1. a-SiO2 with a surface OH coverage of 4.1 per nm², reaction [C4H9O3P]H* + HfI4 → [C4H9O3P]HfI3* + HI at a full inhibitor layer of butylphosphonic acid (bound by BuPO3H2 + OH* → PC4H10O3* + H2O; 3.4 per nm²), 1.45 nm² cell: HSE06-D3(BJ)//r2SCAN+rVV10 (remark: not checked against measurements; a chelated product may be lower; one patch of a glass that a learned potential made; the slab has a lower form) reaction energy (from the separated reactants to the adsorbed products) -1.95 eV, reaction energy (from the separated reactants to the separated products) -1.26 eV
2. Ta2C [P-3m1, no. 164], interstitial Ni diffusion: PBEsol on r2SCAN geometries (remark: not checked against measurements) migration barrier (within the (001) plane) 2.79 eV, upper bound on the migration barrier (in all three dimensions) 4.08 eV, solution energy at the highest saddle (against bulk Ni) 6.20 eV
3. adsorbed Cl atom on Cu(111): rev-vdW-DF2 zero-point energy change on adsorption 0.03 eV, net Bader charge on the adsorbate -0.50 e, work function change on adsorption (one adsorbate per 0.9 nm²) 0.09 eV, highest harmonic wavenumber of the adsorbate 214 cm-1
4. TiAl [P4/mmm], complex stacking fault on (111), with a shift of 1/6[-211]: PBEsol on r2SCAN geometries (remark: the same calculation in r2SCAN missed its lab check) fault energy 346 mJ/m²
5. corundum (Al2O3), O-site P, net spin 0 μB at charge +1 and 1 μB at charge 0: HSE06 (remark: a lower electronic state was found; such energies were too low in their lab check) vertical emission energy if radiative (electron capture at charge +1) 1.27 eV, vertical photoionization energy (electron release from charge 0) 6.37 eV, vertical emission energy if radiative (hole capture at charge 0) 1.75 eV, vertical photoionization energy (hole release from charge +1) 6.85 eV
6. amorphous InGaZnO_x (In/Ga/Zn molar ratio 4/2/3), O atom (bonded to 3 In and 1 Zn; 3.43 Å from the defect) at an O vacancy holding one H (charge +1; as H on metal; the missing O was bonded to 2 In and 1 Zn; nearest metals In at 2.0 Å, Zn at 2.1 Å, In at 2.1 Å, Ga at 3.5 Å and In at 3.5 Å): r²SCAN (remark: such values missed their lab check; a learned potential made the glass) quadrupole coupling C_Q of ¹⁷O 2.31 MHz, field-gradient asymmetry η 0.82
7. an isolated pair of neutral Rh and Pt atoms, lowest electronic state found, spin-unrestricted: scalar-relativistic r2SCAN expectation value of S² (0.9 Å apart) 3.76, expectation value of S² (1 Å apart) 3.76, expectation value of S² (1.1 Å apart) 3.76, expectation value of S² (1.2 Å apart) 3.76, expectation value of S² (1.3 Å apart) 3.76, expectation value of S² (1.4 Å apart) 3.76
8. the gas-phase dissociation Hguan → CH3CHNHC(N(CH3)2)NCH(CH3)2 + CH3, parent molecule: N,N'-diisopropyl-N'',N''-dimethylguanidine: r2SCAN-D4//ωB97X-D3(BJ) (remark: not checked against measurements) bond dissociation energy at 0 K 3.09 eV
9. the aqueous cleavage of the Y-O bond of YCl2(H2O)-OY(OH)2(H2O) (a cluster model of Y2O3) by acid hydrolysis with H3O⁺, 3 further explicit waters, etchant at 1 mol/L, hydrolysis: ωB97M-V/C-PCM//B3LYP-D4 (remark: this method missed its lab check; includes the metal's uptake of water; the metal may hold too few waters; forms with a further bridge, which can be much lower, were left out) Gibbs energy of the reactant complex relative to the separated reactants (25 °C) -225.2 kJ/mol, Gibbs energy of the transition state relative to the separated reactants (Y-O breaks, 25 °C) -153.2 kJ/mol, Gibbs energy of the product complex relative to the separated reactants (25 °C) -143.7 kJ/mol
10. baddeleyite-type HfO2, Hf-site Os, net spin 2 μB at charge +2 and 3 μB at charge +1: HISS (remark: a lower electronic state was found; the carrier changes its orbital on the way; the host also self-traps holes; such barriers missed their lab check, and real ones can be far lower) Marcus capture barrier (hole capture at charge +1) 0.00 eV
11. wurtzite AlN with Mg on 16.7% of the cation sites and Zr on 16.7% of the cation sites, (0001) film at +2% biaxial strain, one quasi-random Al32Mg8Zr8N48 cell, single domain: r²SCAN (remark: the same calculation in r2SCAN+rVV10 missed its lab check) piezoelectric constant d33,f of a clamped film (along its normal) 15.83 pm/V
12. gas-phase reaction InF3(PH3) → InF3 + PH3: ωB97M-V//PBE0-D3(BJ) (remark: this method missed its lab check) bond dissociation enthalpy at 298 K 80.4 kJ/mol, Gibbs energy of reaction at 298 K and 1 bar 43 kJ/mol, Gibbs energy of reaction at 500 K and 1 bar 15 kJ/mol, Gibbs energy of reaction at 700 K and 1 bar -12 kJ/mol
13. Er-doped polar orthorhombic ZrO2 (Pca2₁) with Er on 6.25% of cation sites and charge-compensating vacancies on 1.56% of O sites, (001) film at -2% biaxial strain, one quasi-random Zr30Er2O63 cell: HSE06 on r2SCAN+rVV10 geometries (remark: not checked against measurements; 4f levels left out) calculated band gap (counting any defect levels) 4.84 eV
14. freestanding (100)-oriented Hf0.5Zr0.5O2 thin film 2 cation layers thick, cut from the ferroelectric orthorhombic Pca2_1 phase, polar axis c, Hf and Zr in alternate planes, bare, faces named by its polarization as cut: LDA on r2SCAN+rVV10 geometries (remark: not checked against measurements) energy of the crystal that it was cut from relative to the bulk monoclinic (P21/c) phase 43.3 meV per cation
15. amorphous In-Ga-Zn oxide (In:Ga:Zn = 2:1:1), O atom (bonded to 2 In and 1 Ga; 2.83 Å from the defect) at an O vacancy (charge 0; the missing O was bonded to 1 In and 2 Ga; nearest metals In at 1.5 Å, Ga at 1.7 Å, Ga at 2.8 Å, Zn at 3.2 Å and Zn at 3.3 Å): LAK on r2SCAN geometries (remark: such values missed their lab check; a learned potential made the glass) quadrupole coupling C_Q of ¹⁷O -3.76 MHz
16. amorphous In-Ga-O with In:Ga = 2:1, O atom (bonded to 3 In; 2.92 Å from the defect) at an O vacancy holding one H (charge -1; as H on metal; the missing O was bonded to 2 In and 1 Ga; nearest metals In at 1.4 Å, In at 1.9 Å, Ga at 2.2 Å, In at 3.4 Å and In at 3.4 Å): HSE06 on r2SCAN geometries (remark: such values missed their lab check; a learned potential made the glass; metals trap two of the electrons, and in HSE06 such forms are almost never as stable as charge +1) quadrupole coupling C_Q of ¹⁷O 3.05 MHz